Computed values

CaPdZn2Si (Imm2) by r2SCAN → elastic stiffness C44 33.2 GPa, elastic stiffness C55 34.2 GPa, elastic stiffness C66 24.5 GPa
BaAgIn3 (Cmcm) by r2SCAN → elastic stiffness C44 26.3 GPa, elastic stiffness C55 27.3 GPa, elastic stiffness C66 28.6 GPa
Sc4Pd2CuAu (R-3m) by r2SCAN → elastic stiffness C11 162 GPa, elastic stiffness C12 91.6 GPa, elastic stiffness C13 85.7 GPa, elastic stiffness C33 162 GPa, elastic stiffness C44 33.8 GPa, elastic stiffness C14 -6.0 GPa
Ti5C4N (Immm) by r2SCAN → elastic stiffness C11 552 GPa, elastic stiffness C12 132 GPa, elastic stiffness C13 130 GPa, elastic stiffness C22 554 GPa, elastic stiffness C23 129 GPa, elastic stiffness C33 552 GPa
BaAu2Ge2 (P4/nmm) by r2SCAN → elastic stiffness C11 115 GPa, elastic stiffness C12 44.3 GPa, elastic stiffness C13 60.4 GPa, elastic stiffness C33 110 GPa, elastic stiffness C44 37.4 GPa, elastic stiffness C66 25.4 GPa
Y6As2P3S (C2/m) by r2SCAN → elastic stiffness C46 -8.2 GPa
Gd3Ru2Ge3 (Cmcm) by r2SCAN → elastic stiffness C11 178 GPa, elastic stiffness C12 81.2 GPa, elastic stiffness C13 61.3 GPa, elastic stiffness C22 147 GPa, elastic stiffness C23 54.0 GPa, elastic stiffness C33 198 GPa
TlMnF4·H2O (C2/c) by r²SCAN+U → elastic stiffness C46 -0.4 GPa